Simulation summary

We ran r2SCAN on r2SCAN+rVV10 geometries on a surface Hf atom (bonded to 6 O, and to F of the adsorbate; 3.7 Å below the adsorbate-free surface's top heavy atom) beside intact adsorbed MoF6 on amorphous HfO2 with 6.7 F per nm² (coverage 0.84 per nm²) (remark: one small patch, and a learned potential made the glass; the surface is metastable, as it has a lower form; a bond of the surface opens) and found that its ground-state q_Bader(Hf) is 2.65 e and its Hf Bader charge (core-hole state, incl. hole charge) is 2.81 e.
We ran DFT (r2SCAN) on a Hf atom (bonded to 5 O at 2.05 to 2.18 Å; 2.1 Å from the defect's centre; 5.4 Å into the monoclinic HfO2(010) from the electrode's outer plane) at an O vacancy (4.4 Å into the monoclinic HfO2(010) from the electrode's outer plane) in a stack of monoclinic HfO2(010) between TiN(001) electrodes (remark: one small model of the interface; the stack has a lower, rebuilt form) and found that its q_Bader(Hf) in the ground state is 2.15 e.
When a Hf atom (in Cl3Hf; bonded to 3 Cl, and to 2 O of the surface) of reacted HfCl4 (split into Cl3HHfO (with OH from the slab, on O) and Cl (on Ge)) on Ge(100)-(2×1) with every dimer capped by one OH and one H, the OH groups aligned on one side of the row (surface concentration Γ = 0.78 nm⁻²) is calculated with r2SCAN on r2SCAN+rVV10 geometries (remark: other products may be lower), the ground-state q_Bader(Hf) is 2.46 e.
When lone hafnium atom on a free-standing one-layer 1H-WSe₂ membrane with a top-side Se vacancy dimer (adsorbed state for incidence from below) is calculated with r2SCAN+rVV10, the Hf Bader charge is 1.52 e, the m_Hirshfeld(Hf) is 0.00 Bohr magnetons, the total spin moment M_tot is 0.0 Bohr magnetons, the minimum Hf–Se separation is 2.41 Å and the minimum Hf–W separation is 2.62 Å.
We ran DFT (r2SCAN) on a Hf atom (bonded to 6 O at 1.98 to 2.69 Å and 1 F at 2.13 Å; bonded to the added F; 3.0 Å into the monoclinic HfO2(010) from the electrode's outer plane) at interstitial F (1.9 Å into the monoclinic HfO2(010) from the electrode's outer plane) in a stack of monoclinic HfO2(010) between Pt(111) electrodes (remark: one small model of the interface) and found that its q_Bader(Hf) in the ground state is 2.70 e and its on-site electron population difference, core-hole state minus ground state, in bands within ~1 eV of E_F is 0.09.
When a P atom occupying a Si lattice site neighboring a vacant O site in zircon-type hafnium silicate (q = -3) is calculated with DFT (r2SCAN), the Bader charge on a single Hf atom at 3.9 Å from the defect centre is 2.67 e, the Bader charge on a single Hf atom at 4.0 Å from the defect centre is 2.66 e and the Bader charge on a single O atom at 4.8 Å from the defect centre is -1.50 e.
We ran DFT (r2SCAN) on cleavage fracture on a (111) plane decorated with Hf_Rh substitutional defects in rhodium (No. 225) (Hf coverage 4.0 atoms nm⁻² or 1 per 4 primitive 1×1 cells of the plane, no net cell charge, cut through a 2.19 Å interlayer gap, Hf embedded in the bulk before separation) (remark: r2SCAN probably overstates the clean faces' magnetism) and found that its net Bader charge of hafnium is 1.74 e, its nearest Hf–Rh separation is 2.687 Å and its elongation along the sheet normal is 0.14 Å.
We ran r2SCAN on r2SCAN+rVV10 geometries on a Hf atom (bonded to 3 N and 5 C, and to O of the surface) of intact adsorbed HfCp(NMe2)3 on clean hexagonal La₂O₃(0001) (surface concentration Γ = 0.83 nm⁻²) (remark: a little less sure, as it converged slowly) and found that its Hf Bader charge (core-hole state, incl. hole charge) is 2.31 e and its core-hole-induced increase in the adsorbate's Bader electron count (overestimates CT) is 0.26.
We ran r2SCAN on r2SCAN+rVV10 geometries on a Hf atom (in C8H21HfN2S; bonded to 2 N and S, and to 2 O of the surface) of the adsorbed product of the step O-Hf(NEt2)3* + H2S → O-Hf(NEt2)2(SH)* + HNEt2 (earlier: Hf(NEt2)4 binds at O-H and loses NEt2 as HNEt2) on α-cristobalite SiO2(101) with 4.9 single silanols per nm² (coverage 0.61 per nm²) (remark: the product may have lower forms) and found that its ground-state q_Bader(Hf) is 2.38 e, its Hf Bader charge (core-hole state, incl. hole charge) is 2.37 e and its core-hole-induced increase in the adsorbate's Bader electron count (overestimates CT) is 0.21.
We ran r2SCAN on r2SCAN+rVV10 geometries on a Hf atom (in C14H20HfO; bonded to O, H and 7 C, and to Mo of the surface) of reacted Hf(MeCp)2Me(OMe) (rearranged) on clean Mo(110) (surface concentration Γ = 0.65 nm⁻²) (remark: other products may be lower) and found that its ground-state q_Bader(Hf) is 2.07 e, its Hf Bader charge (core-hole state, incl. hole charge) is 1.75 e and its core-hole-induced increase in the adsorbate's Bader electron count (overestimates CT) is 1.07.
We ran DFT (r2SCAN) on cleavage fracture on a (100) plane decorated with Hf_Ti substitutional defects in titanium nitride (No. 225) (2.79 Hf/nm² (1 per 4 in-plane primitive cells), charge-neutral cell, cleavage between planes 2.12 Å apart, Ti and N outermost on both faces, Hf on the relaxed post-cleavage surface) and found that its net Bader charge of hafnium is 2.13 e, its nearest Hf–N separation is 2.089 Å and its signed perpendicular distance Δz of Hf above the outermost atom of the host is -0.07 Å.
When a Hf atom (in a molecule with no bond to the surface; bonded to 4 I) of intact adsorbed HfI4 on H-covered Ru(0001) (θ = 1 ML, fcc sites) (surface concentration Γ = 0.99 nm⁻²) is calculated with r2SCAN on r2SCAN+rVV10 geometries, the ground-state q_Bader(Hf) is 1.92 e.
When Hf on Os's site in OsAl (Pm-3m) is calculated with DFT (r2SCAN), the net Bader charge of hafnium is 1.35 e, the local magnetic moment on Hf is 0 Bohr magnetons, the relaxation volume ΔV_rel is 9.0 Å^3, the nearest Hf–Al separation is 2.76 Å and the nearest Hf–Os separation is 2.91 Å.
We ran r2SCAN on r2SCAN+rVV10 geometries on a Hf atom (bonded to 4 Cl, and to 3 O of the surface) of intact adsorbed HfCl4 on hydroxylated α-Al₂O₃(1-102) (4.1 terminal OH/nm², 4.1 bridging OH/nm²) (surface concentration Γ = 0.82 nm⁻²) (remark: a bond of the surface opens) and found that its ground-state q_Bader(Hf) is 2.52 e, its Hf Bader charge (core-hole state, incl. hole charge) is 2.55 e and its core-hole-induced increase in the adsorbate's Bader electron count (overestimates CT) is 0.41.